Q: What does r2SCAN meta-GGA give for double perovskite MoCoBa2O6 (biaxial ε∥ = +2%, (001) plane) (remark: doubtful: the cells may differ in a second way, such as a distortion that only some of them made, so their differences needn't come from the stated change)?
A: The electronic density of states near the Fermi level (within about 0.2 eV) is 0.296 states/eV per atom, the ΔE vs. the undeformed cell is -5.357 meV per atom and the mean in-plane stress σ∥ (positive = tensile) is 2.076 GPa.

Q: What does LAK give for WGeSi (I4mm) (biaxial ε∥ = +0.75%, (100) plane)?
A: The electronic density of states near the Fermi level (within about 0.2 eV) is 0.095 states/eV per atom.